Relaxed structures from a DFT study of GaMe3 adsorbed on GaN(0001), with H on three in four of the top Ga atoms

They can include metastable forms and reference structures, such as a clean host or a free molecule. Learned potentials proposed many of the starting structures, and made any amorphous part.

A slab (C3Ga49H27N48), relaxed in r2SCAN+rVV10 with the first 57 atoms held:
127
Lattice="11.0056 0 0 -5.5028 9.5311 0 0 0 32" pbc="T T F"
H 1.828 0.011 5
H -0.904 1.589 5
H 1.828 3.166 5
H 7.331 3.188 5
H 4.598 4.766 5
H 7.331 6.343 5
H 1.828 6.365 5
H -0.904 7.943 5
H 1.828 9.52 5
N 7.339 0.003 6.02
N 4.586 1.589 5.953
N 10.085 1.589 6.02
N 1.836 3.18 6.02
N 7.339 3.174 6.02
N -0.917 4.766 5.953
N 4.582 4.766 6.02
N -3.667 6.357 6.02
N 1.836 6.351 6.02
N -0.921 7.943 6.02
N 4.586 7.943 5.953
N -3.667 9.528 6.02
Ga 3.708 0.068 6.603
Ga 0.917 1.589 6.64
Ga 6.341 1.589 6.603
Ga 3.708 3.109 6.603
Ga -1.795 3.245 6.603
Ga 0.839 4.766 6.603
Ga 6.42 4.766 6.64
Ga -1.795 6.286 6.603
Ga 3.708 6.422 6.603
Ga 0.917 7.943 6.64
Ga 6.341 7.943 6.603
Ga 3.708 9.463 6.603
N 3.668 0 8.559
N 9.171 0 8.559
N 0.917 1.589 8.559
N 6.42 1.589 8.559
N -1.834 3.177 8.559
N 3.668 3.177 8.559
N 0.917 4.766 8.559
N 6.42 4.766 8.559
N -1.834 6.354 8.559
N 3.668 6.354 8.559
N -4.586 7.943 8.559
N 0.917 7.943 8.559
Ga 1.834 0 9.197
Ga 7.337 0 9.197
Ga -0.917 1.589 9.197
Ga 4.586 1.589 9.197
Ga 1.834 3.177 9.197
Ga 7.337 3.177 9.197
Ga -0.917 4.766 9.197
Ga 4.586 4.766 9.197
Ga -3.668 6.354 9.197
Ga 1.834 6.354 9.197
Ga -0.917 7.943 9.197
Ga 4.586 7.943 9.197
N 1.839 0.012 11.137
N 7.328 0.001 11.134
N -0.912 1.599 11.136
N 4.584 1.59 11.14
N 1.836 3.175 11.137
N 7.337 3.174 11.137
N -0.913 4.756 11.145
N 4.588 4.757 11.132
N 7.339 6.345 11.141
N 1.825 6.354 11.135
N -0.912 7.953 11.144
N 4.583 7.942 11.165
Ga -1.82 6.353 11.74
Ga -4.558 7.954 11.746
Ga 3.668 0.019 11.807
Ga 9.152 0.036 11.759
Ga 0.918 1.597 11.817
Ga 6.411 1.592 11.813
Ga 3.668 3.171 11.814
Ga 9.162 3.171 11.806
Ga 6.412 4.745 11.796
Ga 0.927 4.757 11.798
Ga 3.65 6.318 11.765
Ga 0.927 7.946 11.802
N 9.162 0.024 13.719
N 0.921 1.589 13.733
N 6.423 1.588 13.731
N 3.676 3.186 13.733
N 0.922 4.77 13.737
N 6.414 4.753 13.724
N 3.647 6.334 13.729
N -1.827 6.355 13.704
N -4.573 7.945 13.728
N 0.916 7.944 13.739
N 3.656 0.004 13.757
N 9.168 3.173 13.756
Ga 4.566 7.943 13.987
Ga -0.913 4.758 14.274
Ga 7.325 6.327 14.268
Ga -0.922 7.954 14.274
Ga 1.827 0.035 14.478
Ga 7.329 0.021 14.455
Ga -0.891 1.591 14.474
Ga 4.597 1.614 14.469
Ga 1.859 3.165 14.452
Ga 7.322 3.16 14.471
Ga 4.587 4.747 14.478
Ga 1.82 6.356 14.47
H -3.493 6.356 15.918
H 10.086 1.532 16.025
H 4.591 1.606 16.022
H 1.818 3.186 16.01
H 7.31 3.213 16.026
H 4.619 4.843 16.029
H 1.801 6.367 16.028
H -3.733 9.466 16.03
H 1.858 9.504 16.011
H -0.047 4.172 16.083
H -0.058 8.526 16.086
C -0.919 4.629 16.582
C -0.934 8.079 16.588
Ga -2.011 6.35 16.803
H -1.58 3.809 16.861
H -1.595 8.904 16.85
H -0.367 4.943 17.481
H -0.39 7.779 17.497
C -2.797 6.343 18.593
H 7.563 5.473 18.718
H -3.393 7.242 18.747
H -2.016 6.309 19.356

A slab (C3Ga49H27N48), relaxed in r2SCAN+rVV10 with the first 57 atoms held:
127
Lattice="11.0056 0 0 -5.5028 9.5311 0 0 0 32" pbc="T T F"
H 1.828 0.011 5
H -0.904 1.589 5
H 1.828 3.166 5
H 7.331 3.188 5
H 4.598 4.766 5
H 7.331 6.343 5
H 1.828 6.365 5
H -0.904 7.943 5
H 1.828 9.52 5
N 7.339 0.003 6.02
N 4.586 1.589 5.953
N 10.085 1.589 6.02
N 1.836 3.18 6.02
N 7.339 3.174 6.02
N -0.917 4.766 5.953
N 4.582 4.766 6.02
N -3.667 6.357 6.02
N 1.836 6.351 6.02
N -0.921 7.943 6.02
N 4.586 7.943 5.953
N -3.667 9.528 6.02
Ga 3.708 0.068 6.603
Ga 0.917 1.589 6.64
Ga 6.341 1.589 6.603
Ga 3.708 3.109 6.603
Ga -1.795 3.245 6.603
Ga 0.839 4.766 6.603
Ga 6.42 4.766 6.64
Ga -1.795 6.286 6.603
Ga 3.708 6.422 6.603
Ga 0.917 7.943 6.64
Ga 6.341 7.943 6.603
Ga 3.708 9.463 6.603
N 3.668 0 8.559
N 9.171 0 8.559
N 0.917 1.589 8.559
N 6.42 1.589 8.559
N -1.834 3.177 8.559
N 3.668 3.177 8.559
N 0.917 4.766 8.559
N 6.42 4.766 8.559
N -1.834 6.354 8.559
N 3.668 6.354 8.559
N -4.586 7.943 8.559
N 0.917 7.943 8.559
Ga 1.834 0 9.197
Ga 7.337 0 9.197
Ga -0.917 1.589 9.197
Ga 4.586 1.589 9.197
Ga 1.834 3.177 9.197
Ga 7.337 3.177 9.197
Ga -0.917 4.766 9.197
Ga 4.586 4.766 9.197
Ga -3.668 6.354 9.197
Ga 1.834 6.354 9.197
Ga -0.917 7.943 9.197
Ga 4.586 7.943 9.197
N 1.831 0.007 11.134
N -0.914 1.599 11.137
N 1.824 3.176 11.137
N 7.343 3.185 11.139
N -0.921 4.767 11.137
N 4.595 4.765 11.139
N -3.663 6.344 11.137
N 1.824 6.361 11.132
N -0.916 7.933 11.136
N 1.829 9.528 11.135
N 4.594 1.578 11.156
N 4.585 7.946 11.165
Ga 3.66 3.179 11.73
Ga 9.155 0.036 11.77
Ga 0.908 1.586 11.808
Ga 6.454 1.596 11.787
Ga -1.829 3.189 11.826
Ga 0.901 4.777 11.79
Ga 6.436 4.763 11.818
Ga -1.829 6.346 11.824
Ga 3.644 6.337 11.751
Ga -4.55 7.935 11.765
Ga 0.908 7.944 11.821
Ga -1.843 9.5 11.778
N 9.158 0.025 13.732
N 0.917 1.595 13.745
N 6.448 1.589 13.746
N -1.832 3.18 13.744
N 3.669 3.171 13.696
N 0.924 4.784 13.715
N 3.657 6.343 13.731
N -1.844 6.353 13.745
N -4.563 7.947 13.724
N 0.91 7.941 13.735
N -1.856 9.51 13.733
N 6.418 4.763 13.755
Ga 4.591 7.958 13.994
Ga 4.598 1.559 14.075
Ga 1.814 3.198 14.29
Ga 4.596 4.76 14.312
Ga 1.819 0.012 14.472
Ga -0.921 1.618 14.484
Ga 7.367 3.189 14.516
Ga -0.919 4.77 14.465
Ga -3.653 6.348 14.485
Ga 1.798 6.368 14.469
Ga -0.916 7.916 14.482
Ga 1.82 9.5 14.481
H -0.892 1.558 16.036
H 1.996 3.342 15.961
H 4.325 4.654 15.971
H -0.809 4.781 16.015
H 1.894 6.334 16.02
H 7.257 6.39 16.035
H -0.925 7.983 16.033
H -3.709 9.523 16.025
H 1.848 9.5 16.033
H 5.283 1.816 16.191
H 3.697 0.966 16.454
C 7.382 3.244 16.488
C 4.355 1.776 16.779
H 8.274 3.78 16.811
H 7.415 2.244 16.919
H 6.517 3.778 16.888
Ga 3.419 3.499 16.95
H 4.722 1.476 17.765
H 2.343 5.379 18.27
C 2.887 4.477 18.54
H 3.772 4.747 19.119
H 2.246 3.845 19.156

A slab (C3Ga49H27N48), relaxed in r2SCAN+rVV10 with the first 57 atoms held:
127
Lattice="11.0056 0 0 -5.5028 9.5311 0 0 0 32" pbc="T T F"
H 1.828 0.011 5
H -0.904 1.589 5
H 1.828 3.166 5
H 7.331 3.188 5
H 4.598 4.766 5
H 7.331 6.343 5
H 1.828 6.365 5
H -0.904 7.943 5
H 1.828 9.52 5
N 7.339 0.003 6.02
N 4.586 1.589 5.953
N 10.085 1.589 6.02
N 1.836 3.18 6.02
N 7.339 3.174 6.02
N -0.917 4.766 5.953
N 4.582 4.766 6.02
N -3.667 6.357 6.02
N 1.836 6.351 6.02
N -0.921 7.943 6.02
N 4.586 7.943 5.953
N -3.667 9.528 6.02
Ga 3.708 0.068 6.603
Ga 0.917 1.589 6.64
Ga 6.341 1.589 6.603
Ga 3.708 3.109 6.603
Ga -1.795 3.245 6.603
Ga 0.839 4.766 6.603
Ga 6.42 4.766 6.64
Ga -1.795 6.286 6.603
Ga 3.708 6.422 6.603
Ga 0.917 7.943 6.64
Ga 6.341 7.943 6.603
Ga 3.708 9.463 6.603
N 3.668 0 8.559
N 9.171 0 8.559
N 0.917 1.589 8.559
N 6.42 1.589 8.559
N -1.834 3.177 8.559
N 3.668 3.177 8.559
N 0.917 4.766 8.559
N 6.42 4.766 8.559
N -1.834 6.354 8.559
N 3.668 6.354 8.559
N -4.586 7.943 8.559
N 0.917 7.943 8.559
Ga 1.834 0 9.197
Ga 7.337 0 9.197
Ga -0.917 1.589 9.197
Ga 4.586 1.589 9.197
Ga 1.834 3.177 9.197
Ga 7.337 3.177 9.197
Ga -0.917 4.766 9.197
Ga 4.586 4.766 9.197
Ga -3.668 6.354 9.197
Ga 1.834 6.354 9.197
Ga -0.917 7.943 9.197
Ga 4.586 7.943 9.197
N 1.837 0.003 11.139
N 10.082 1.597 11.125
N 1.83 3.183 11.138
N 7.339 3.186 11.134
N -0.918 4.766 11.139
N 4.595 4.765 11.135
N -3.662 6.346 11.139
N 1.823 6.358 11.136
N -0.912 7.931 11.138
N 1.826 9.524 11.134
N 4.589 1.587 11.16
N 4.588 7.943 11.168
Ga 9.152 0.031 11.763
Ga 0.901 1.595 11.763
Ga 6.451 1.595 11.779
Ga -1.836 3.189 11.814
Ga 3.664 3.195 11.764
Ga 0.902 4.777 11.803
Ga 6.428 4.765 11.824
Ga -1.828 6.344 11.828
Ga 3.646 6.327 11.766
Ga -4.553 7.931 11.762
Ga 0.912 7.939 11.832
Ga -1.826 9.502 11.77
N 9.155 0.021 13.722
N 0.896 1.597 13.685
N 6.444 1.586 13.731
N 3.67 3.195 13.739
N 9.165 3.167 13.729
N 0.922 4.771 13.742
N 6.42 4.77 13.739
N -1.835 6.343 13.748
N 3.66 6.338 13.724
N -1.834 9.513 13.741
N 0.913 7.938 13.75
N -4.561 7.956 13.756
Ga 4.575 7.948 13.997
Ga 4.604 1.589 14.088
Ga 1.83 0.045 14.307
Ga 1.813 3.179 14.294
Ga 10.073 1.61 14.456
Ga 7.351 3.193 14.477
Ga -0.929 4.747 14.47
Ga 4.62 4.788 14.472
Ga -3.644 6.321 14.49
Ga 1.819 6.361 14.483
Ga -0.906 7.895 14.514
Ga 1.821 9.509 14.477
H 7.378 0.029 16.028
H 1.837 0.298 15.975
H -0.839 1.53 16.006
H 1.807 2.958 15.966
H 7.311 3.165 16.029
H -0.882 4.673 16.021
H 4.542 4.802 16.024
H 1.885 6.333 16.035
H 7.285 6.398 16.039
H 4.79 0.894 16.197
H 4.723 2.685 16.496
C -0.956 7.878 16.486
C 4.35 1.703 16.797
H -0.942 6.839 16.819
H -1.869 8.331 16.877
H -0.093 8.382 16.92
Ga 2.388 1.652 16.957
H 4.781 1.51 17.784
H 0.223 1.664 18.277
C 1.277 1.619 18.547
H 1.466 0.702 19.107
H 1.521 2.474 19.178

A slab (C3Ga49H27N48), relaxed in r2SCAN+rVV10 with the first 57 atoms held:
127
Lattice="11.0056 0 0 -5.5028 9.5311 0 0 0 32" pbc="T T F"
H 1.828 0.011 5
H -0.904 1.589 5
H 1.828 3.166 5
H 7.331 3.188 5
H 4.598 4.766 5
H 7.331 6.343 5
H 1.828 6.365 5
H -0.904 7.943 5
H 1.828 9.52 5
N 7.339 0.003 6.02
N 4.586 1.589 5.953
N 10.085 1.589 6.02
N 1.836 3.18 6.02
N 7.339 3.174 6.02
N -0.917 4.766 5.953
N 4.582 4.766 6.02
N -3.667 6.357 6.02
N 1.836 6.351 6.02
N -0.921 7.943 6.02
N 4.586 7.943 5.953
N -3.667 9.528 6.02
Ga 3.708 0.068 6.603
Ga 0.917 1.589 6.64
Ga 6.341 1.589 6.603
Ga 3.708 3.109 6.603
Ga -1.795 3.245 6.603
Ga 0.839 4.766 6.603
Ga 6.42 4.766 6.64
Ga -1.795 6.286 6.603
Ga 3.708 6.422 6.603
Ga 0.917 7.943 6.64
Ga 6.341 7.943 6.603
Ga 3.708 9.463 6.603
N 3.668 0 8.559
N 9.171 0 8.559
N 0.917 1.589 8.559
N 6.42 1.589 8.559
N -1.834 3.177 8.559
N 3.668 3.177 8.559
N 0.917 4.766 8.559
N 6.42 4.766 8.559
N -1.834 6.354 8.559
N 3.668 6.354 8.559
N -4.586 7.943 8.559
N 0.917 7.943 8.559
Ga 1.834 0 9.197
Ga 7.337 0 9.197
Ga -0.917 1.589 9.197
Ga 4.586 1.589 9.197
Ga 1.834 3.177 9.197
Ga 7.337 3.177 9.197
Ga -0.917 4.766 9.197
Ga 4.586 4.766 9.197
Ga -3.668 6.354 9.197
Ga 1.834 6.354 9.197
Ga -0.917 7.943 9.197
Ga 4.586 7.943 9.197
N 1.83 0.006 11.133
N -0.912 1.595 11.135
N 1.827 3.175 11.135
N 7.34 3.185 11.135
N -0.917 4.766 11.146
N 4.593 4.767 11.133
N 7.34 6.347 11.135
N 1.827 6.355 11.135
N -0.911 7.937 11.135
N 1.832 9.524 11.133
N 4.586 1.589 11.165
N 4.586 7.943 11.167
Ga 9.159 0.03 11.772
Ga 0.915 1.591 11.82
Ga 6.452 1.591 11.768
Ga -1.835 3.177 11.8
Ga 3.651 3.204 11.768
Ga 0.918 4.765 11.799
Ga 6.423 4.767 11.819
Ga 3.649 6.329 11.771
Ga -1.834 6.355 11.798
Ga -4.554 7.939 11.772
Ga 0.917 7.94 11.818
Ga -1.848 9.502 11.768
N 9.158 0.021 13.736
N 0.916 1.588 13.735
N 6.444 1.582 13.73
N 3.663 3.201 13.731
N 9.164 3.167 13.736
N 0.93 4.763 13.735
N 6.421 4.767 13.735
N 3.658 6.332 13.735
N -1.839 6.366 13.733
N -4.561 7.944 13.737
N 0.918 7.942 13.733
N -1.851 9.514 13.732
Ga 4.586 1.589 13.995
Ga 4.586 7.943 14
Ga -0.917 4.765 14.278
Ga 1.819 0.025 14.484
Ga -0.903 1.599 14.471
Ga 1.825 3.166 14.458
Ga 7.332 3.191 14.459
Ga 4.615 4.767 14.485
Ga 7.34 6.336 14.469
Ga 1.819 6.361 14.468
Ga -0.902 7.94 14.454
Ga 1.821 9.505 14.483
H 7.335 0.005 16.036
H -0.918 1.593 16.03
H 1.855 3.168 16.019
H 7.315 3.165 16.018
H 4.58 4.767 16.037
H -3.658 6.353 16.028
H 1.83 6.353 16.026
H -0.914 7.957 16.016
H -3.661 9.525 16.036
H -0.87 5.857 16.342
H -0.003 4.198 16.407
H -1.883 4.272 16.392
C -0.924 4.776 16.5
Ga -0.9 4.967 18.537
H 1.604 5.02 18.834
H 0.954 6.649 18.766
H 7.615 4.995 18.907
H 8.253 3.377 19.145
C 0.791 5.655 19.192
C 8.433 4.432 19.363
H 0.832 5.72 20.278
H -2.584 4.584 20.441

A slab (C3Ga49H27N48), relaxed in r2SCAN+rVV10 with the first 57 atoms held:
127
Lattice="11.0056 0 0 -5.5028 9.5311 0 0 0 32" pbc="T T F"
H 1.828 0.011 5
H -0.904 1.589 5
H 1.828 3.166 5
H 7.331 3.188 5
H 4.598 4.766 5
H 7.331 6.343 5
H 1.828 6.365 5
H -0.904 7.943 5
H 1.828 9.52 5
N 7.339 0.003 6.02
N 4.586 1.589 5.953
N 10.085 1.589 6.02
N 1.836 3.18 6.02
N 7.339 3.174 6.02
N -0.917 4.766 5.953
N 4.582 4.766 6.02
N -3.667 6.357 6.02
N 1.836 6.351 6.02
N -0.921 7.943 6.02
N 4.586 7.943 5.953
N -3.667 9.528 6.02
Ga 3.708 0.068 6.603
Ga 0.917 1.589 6.64
Ga 6.341 1.589 6.603
Ga 3.708 3.109 6.603
Ga -1.795 3.245 6.603
Ga 0.839 4.766 6.603
Ga 6.42 4.766 6.64
Ga -1.795 6.286 6.603
Ga 3.708 6.422 6.603
Ga 0.917 7.943 6.64
Ga 6.341 7.943 6.603
Ga 3.708 9.463 6.603
N 3.668 0 8.559
N 9.171 0 8.559
N 0.917 1.589 8.559
N 6.42 1.589 8.559
N -1.834 3.177 8.559
N 3.668 3.177 8.559
N 0.917 4.766 8.559
N 6.42 4.766 8.559
N -1.834 6.354 8.559
N 3.668 6.354 8.559
N -4.586 7.943 8.559
N 0.917 7.943 8.559
Ga 1.834 0 9.197
Ga 7.337 0 9.197
Ga -0.917 1.589 9.197
Ga 4.586 1.589 9.197
Ga 1.834 3.177 9.197
Ga 7.337 3.177 9.197
Ga -0.917 4.766 9.197
Ga 4.586 4.766 9.197
Ga -3.668 6.354 9.197
Ga 1.834 6.354 9.197
Ga -0.917 7.943 9.197
Ga 4.586 7.943 9.197
N 1.835 0.008 11.133
N -0.91 1.591 11.13
N 4.585 1.588 11.145
N 1.837 3.172 11.133
N 7.328 3.179 11.136
N 4.592 4.76 11.135
N 7.337 6.346 11.135
N 1.831 6.361 11.134
N -0.912 7.948 11.136
N 1.826 9.53 11.135
N -0.918 4.767 11.168
N 4.585 7.94 11.163
Ga 9.156 0.026 11.763
Ga 0.919 1.591 11.815
Ga 6.421 1.589 11.798
Ga 3.668 3.179 11.795
Ga 9.151 3.152 11.772
Ga 0.948 4.763 11.771
Ga 6.418 4.763 11.824
Ga 3.656 6.323 11.773
Ga -1.846 6.385 11.779
Ga -4.554 7.944 11.765
Ga 0.915 7.945 11.822
Ga -1.837 9.529 11.796
N 9.171 0.024 13.721
N 0.915 1.595 13.727
N 6.43 1.587 13.739
N 3.663 3.187 13.732
N 9.158 3.155 13.735
N 0.941 4.769 13.733
N 6.42 4.765 13.739
N 3.656 6.33 13.74
N -4.562 7.936 13.725
N 0.918 7.944 13.738
N -1.847 9.519 13.732
N -1.844 6.378 13.75
Ga -0.917 4.763 14
Ga 4.586 7.941 13.994
Ga 4.58 1.586 14.255
Ga 1.823 0.02 14.451
Ga -0.888 1.59 14.479
Ga 1.836 3.16 14.466
Ga 7.319 3.185 14.476
Ga 4.602 4.749 14.477
Ga 7.32 6.331 14.483
Ga 1.821 6.377 14.483
Ga -0.9 7.959 14.484
Ga 1.833 9.523 14.452
H 4.54 1.581 15.978
H 10.085 1.585 16.032
H 1.835 3.192 16.021
H 7.338 3.178 16.031
H 4.581 4.732 16.036
H 1.83 6.349 16.036
H -3.673 6.375 16.037
H -3.728 9.523 16.003
H 1.913 9.52 16.003
C -0.909 8.076 16.465
H -1.857 8.521 16.784
H -0.042 8.672 16.776
H -0.817 7.113 16.971
Ga 4.511 1.283 17.63
H 7.066 1.21 17.729
H 1.99 1.654 17.744
C 2.741 1.243 18.414
C 6.267 1.45 18.425
H 2.471 0.214 18.657
H 6.384 2.489 18.744
H 6.331 0.808 19.305
H 2.769 1.822 19.34

A slab (C3Ga49H27N48), relaxed in r2SCAN+rVV10 with the first 57 atoms held:
127
Lattice="11.0056 0 0 -5.5028 9.5311 0 0 0 32" pbc="T T F"
H 1.828 0.011 5
H -0.904 1.589 5
H 1.828 3.166 5
H 7.331 3.188 5
H 4.598 4.766 5
H 7.331 6.343 5
H 1.828 6.365 5
H -0.904 7.943 5
H 1.828 9.52 5
N 7.339 0.003 6.02
N 4.586 1.589 5.953
N 10.085 1.589 6.02
N 1.836 3.18 6.02
N 7.339 3.174 6.02
N -0.917 4.766 5.953
N 4.582 4.766 6.02
N -3.667 6.357 6.02
N 1.836 6.351 6.02
N -0.921 7.943 6.02
N 4.586 7.943 5.953
N -3.667 9.528 6.02
Ga 3.708 0.068 6.603
Ga 0.917 1.589 6.64
Ga 6.341 1.589 6.603
Ga 3.708 3.109 6.603
Ga -1.795 3.245 6.603
Ga 0.839 4.766 6.603
Ga 6.42 4.766 6.64
Ga -1.795 6.286 6.603
Ga 3.708 6.422 6.603
Ga 0.917 7.943 6.64
Ga 6.341 7.943 6.603
Ga 3.708 9.463 6.603
N 3.668 0 8.559
N 9.171 0 8.559
N 0.917 1.589 8.559
N 6.42 1.589 8.559
N -1.834 3.177 8.559
N 3.668 3.177 8.559
N 0.917 4.766 8.559
N 6.42 4.766 8.559
N -1.834 6.354 8.559
N 3.668 6.354 8.559
N -4.586 7.943 8.559
N 0.917 7.943 8.559
Ga 1.834 0 9.197
Ga 7.337 0 9.197
Ga -0.917 1.589 9.197
Ga 4.586 1.589 9.197
Ga 1.834 3.177 9.197
Ga 7.337 3.177 9.197
Ga -0.917 4.766 9.197
Ga 4.586 4.766 9.197
Ga -3.668 6.354 9.197
Ga 1.834 6.354 9.197
Ga -0.917 7.943 9.197
Ga 4.586 7.943 9.197
N 1.84 0.008 11.139
N -0.908 1.59 11.135
N 4.585 1.589 11.139
N 1.836 3.168 11.134
N 7.333 3.171 11.138
N 4.58 4.757 11.125
N -3.665 6.351 11.139
N 1.826 6.362 11.134
N -0.912 7.955 11.139
N 1.824 9.528 11.136
N -0.914 4.767 11.16
N 4.589 7.943 11.168
Ga 3.675 0.011 11.828
Ga 9.149 0.028 11.766
Ga 0.925 1.59 11.824
Ga 6.405 1.578 11.804
Ga 3.667 3.166 11.813
Ga 9.167 3.16 11.764
Ga 0.948 4.759 11.779
Ga 6.404 4.759 11.764
Ga 3.65 6.324 11.763
Ga -1.826 6.383 11.77
Ga 0.912 7.946 11.832
Ga -4.553 7.954 11.762
N 3.668 0.011 13.748
N 9.164 0.017 13.725
N 0.918 1.585 13.74
N 6.425 1.584 13.742
N 3.662 3.188 13.729
N 9.173 3.159 13.738
N 0.941 4.769 13.731
N 6.399 4.758 13.686
N 3.653 6.334 13.722
N -1.833 6.373 13.741
N -4.56 7.93 13.757
N 0.913 7.948 13.75
Ga 4.576 7.938 13.997
Ga -0.898 4.765 14.089
Ga 7.317 3.176 14.294
Ga 7.334 6.309 14.309
Ga 1.859 0.034 14.49
Ga -0.882 1.567 14.472
Ga 4.574 1.607 14.47
Ga 1.849 3.162 14.477
Ga 4.571 4.744 14.456
Ga 1.821 6.377 14.477
Ga -0.906 7.991 14.515
Ga 1.819 9.524 14.484
H 7.389 0.022 16.035
H 10.046 1.553 16.024
H 4.621 1.681 16.021
H 1.808 3.19 16.029
H 7.313 3.398 15.967
H 4.662 4.825 16.007
H 7.342 6.054 15.977
H 1.875 6.326 16.028
H -3.721 9.487 16.04
H -0.704 5.465 16.194
H -0.768 3.672 16.488
C -0.953 8.01 16.486
C -1.144 4.652 16.791
H -0.938 9.048 16.818
H -0.089 7.505 16.919
H -1.866 7.557 16.879
Ga 7.9 4.702 16.956
H -0.713 4.843 17.778
H 5.744 4.732 18.289
C 6.799 4.721 18.553
H 7.009 3.83 19.146
H 7.032 5.603 19.152

A slab (Ga48H18N48), relaxed in r2SCAN+rVV10 with the first 57 atoms held:
114
Lattice="11.0056 0 0 -5.5028 9.5311 0 0 0 28" pbc="T T F"
H 1.828 0.011 5
H -0.904 1.589 5
H 1.828 3.166 5
H 7.331 3.188 5
H 4.598 4.766 5
H 7.331 6.343 5
H 1.828 6.365 5
H -0.904 7.943 5
H 1.828 9.52 5
N 7.339 0.003 6.02
N 4.586 1.589 5.953
N 10.085 1.589 6.02
N 1.836 3.18 6.02
N 7.339 3.174 6.02
N -0.917 4.766 5.953
N 4.582 4.766 6.02
N -3.667 6.357 6.02
N 1.836 6.351 6.02
N -0.921 7.943 6.02
N 4.586 7.943 5.953
N -3.667 9.528 6.02
Ga 3.708 0.068 6.603
Ga 0.917 1.589 6.64
Ga 6.341 1.589 6.603
Ga 3.708 3.109 6.603
Ga -1.795 3.245 6.603
Ga 0.839 4.766 6.603
Ga 6.42 4.766 6.64
Ga -1.795 6.286 6.603
Ga 3.708 6.422 6.603
Ga 0.917 7.943 6.64
Ga 6.341 7.943 6.603
Ga 3.708 9.463 6.603
N 3.668 0 8.559
N 9.171 0 8.559
N 0.917 1.589 8.559
N 6.42 1.589 8.559
N -1.834 3.177 8.559
N 3.668 3.177 8.559
N 0.917 4.766 8.559
N 6.42 4.766 8.559
N -1.834 6.354 8.559
N 3.668 6.354 8.559
N -4.586 7.943 8.559
N 0.917 7.943 8.559
Ga 1.834 0 9.197
Ga 7.337 0 9.197
Ga -0.917 1.589 9.197
Ga 4.586 1.589 9.197
Ga 1.834 3.177 9.197
Ga 7.337 3.177 9.197
Ga -0.917 4.766 9.197
Ga 4.586 4.766 9.197
Ga -3.668 6.354 9.197
Ga 1.834 6.354 9.197
Ga -0.917 7.943 9.197
Ga 4.586 7.943 9.197
N 10.083 1.582 11.131
N 1.832 3.18 11.129
N 7.332 3.184 11.13
N 4.59 4.777 11.133
N 7.332 6.344 11.131
N 1.839 6.363 11.133
N -0.905 7.938 11.132
N 4.576 7.941 11.133
N 1.839 9.521 11.132
N 1.825 0 11.161
N 4.591 1.595 11.162
N -0.917 4.766 11.162
Ga -1.82 9.51 11.73
Ga 0.893 1.619 11.778
Ga 6.463 1.583 11.773
Ga 3.658 3.217 11.771
Ga 9.153 3.152 11.775
Ga 0.948 4.78 11.776
Ga 6.414 4.763 11.827
Ga -1.852 6.375 11.776
Ga 3.668 6.36 11.826
Ga 0.931 7.941 11.828
Ga 6.389 7.905 11.773
Ga 3.668 9.521 11.824
N 9.168 0.003 13.737
N 0.903 1.607 13.729
N 6.447 1.591 13.728
N 3.651 3.202 13.726
N 9.156 3.156 13.732
N 0.943 4.755 13.735
N 6.42 4.77 13.737
N -1.838 6.374 13.733
N 3.667 6.356 13.74
N 0.915 7.942 13.738
N 6.413 7.914 13.727
N -1.825 9.518 13.742
Ga 4.602 1.619 14.005
Ga -0.914 4.758 14.009
Ga -3.697 9.524 14.008
Ga 10.064 1.562 14.492
Ga 1.835 3.172 14.494
Ga 7.32 3.205 14.491
Ga 4.597 4.8 14.488
Ga 7.33 6.332 14.491
Ga 1.852 6.373 14.488
Ga -0.87 7.916 14.5
Ga 4.556 7.944 14.485
Ga 1.846 9.51 14.487
H 7.302 0.024 16.033
H -0.88 1.62 16.036
H 1.846 3.125 16.04
H 7.344 3.167 16.037
H 4.579 4.717 16.033
H 1.792 6.327 16.034
H -3.631 6.375 16.037
H -0.964 7.969 16.043
H 4.632 7.963 16.031
